First-principles data

Crystal & Symmetry & System & Method & Remark & Theoretical band gap E$_{g}$ [eV] & expt. \\
\hline
tetragonal PbSi$_{2}$N$_{4}$ & I$\bar{4}$2d, no. 122 & - & HSE06@PBE & - & 1.94 & - \\
monoclinic Sn$_{2}$S$_{3}$Se & Cm, no. 8 & Cm order with 38% unlike pairs & LDA & - & 0.62 & - \\
trigonal ScYN$_{2}$ & P3m1, no. 156 & on the lattice of ScInN2 & HSEsol & - & 3.91 & - \\
rhombohedral YInAl$_{2}$O$_{6}$ & R32, no. 155 & -3% biaxial strain in the (0001) plane & PBE & - & 2.38 & - \\
cubic Nb$_{3}$Ga & Pm$\bar{3}$m, no. 221 & on the lattice of Nb3Si & PBEsol & - & 0.00 & unstrained Nb3Ga (phase not stated): band gap = 0 eV (a metal, no gap) \\
monoclinic AuCo$_{4}$Al$_{5}$ & Cm, no. 8 & - & PBEsol & - & 0.00 & - \\
GaAl2Sb2As & Imm2 & +1.5% biaxial strain in the (001) plane & r2SCAN & - & 0.79 & - \\
BaTaO3 & Pm-3m & -1% biaxial strain in the (001) plane & WC & - & 0.00 & - \\
monoclinic CuCrO$_{2}$ (cuprous chromite) & C2/m, no. 12 & - & r2SCAN & - & 1.86 & CuCrO2 (R-3m): band gap = 3.2 eV \\
hexagonal LiAg$_{3}$ & P6$_{3}$/mmc, no. 194 & +2% biaxial strain in the (0001) plane & LDA (VWN) & - & 0.00 & - \\
cubic Rb$_{3}$Bi & - & +0.75% uniaxial strain along [111] & HSEsol & - & 0.47 & - \\
WTe$_{2}$ (tungsten ditelluride) & - & 2D form & PBE+SOC & - & 0.74 & - \\
HfSnS$_{2}$Te$_{2}$ & - & 2D form, +3% uniaxial strain in its plane, at right angles to a shortest lattice vector & PBE & - & 0.00 & - \\
hexagonal TaVN$_{2}$ & P$\bar{6}$, no. 174 & - & r2SCAN & - & 0.00 & - \\
trigonal Te$_{2}$MoO$_{9}$ & P$\bar{3}$m1, no. 164 & at 5 GPa & HSE06@PBE & - & 2.05 & - \\
In3GaNSb3 & Amm2 & - & r2SCAN & - & 0.00 & - \\
trigonal SnSi$_{5}$C$_{3}$Ge$_{3}$ & P3m1, no. 156 & - & optB88-vdW & - & 0.00 & - \\
MgBr$_{2}$ (magnesium bromide) & - & 2D form & PBEsol & - & 4.28 & - \\
trigonal MoAlN$_{2}$ & P3m1, no. 156 & - & PBE & - & 0.00 & - \\
orthorhombic TlPbI$_{3}$ (thallium lead iodide) & Cmcm, no. 63 & +1.5% shear strain between [001] and [100] & HSEsol & - & 2.81 & unstrained TlPbI3 (Cmcm): band gap = 2.3 eV \\
β-gallium nitride & - & - & HSE06@PBE & - & 2.74 & band gap = 3.3 eV (cubic) \\
tetragonal SnZnO$_{2}$ & P4mm, no. 99 & at 2 GPa & PBE+D3+U & - & 1.01 & - \\
rhombohedral RbLaF$_{4}$ & R$\bar{3}$m, no. 166 & - & GW (G₀W₀@PBE) & doubtful & 13.69 & - \\
Li6BiAs & P4/mmm & - & PBEsol & - & 0.52 & - \\